{"formula": "(10-10)-oriented Ta4Nb5 surface", "sg": "P-3m1", "case": "16.1 Å slab", "xc": "r²SCAN+SOC", "theoretical band gap [eV]": 0.00}
{"formula": "InAlPSb", "sg": "Pmm2", "case": "neutral P-on-In antisite (site 2 of 3), 24-atom cell", "xc": "DFT (r2SCAN)", "mean outward shift of the defect site's first shell of neighbours [Å]": -0.099, "largest shift of a host atom [Å]": 0.158}
{"formula": "(100)-oriented Sr2CdO3 surface", "sg": "Immm", "case": "10.6 Å slab", "xc": "DFT (PBEsol)", "theoretical band gap [eV]": 0.76}
{"formula": "NbRhAl2", "case": "(110) film, about 8 Å thick, orientation given in the ordered crystal's axes, with cobalt in place of the outermost aluminum", "xc": "hybrid DFT (HSE06)", "theoretical band gap [eV]": 0.00}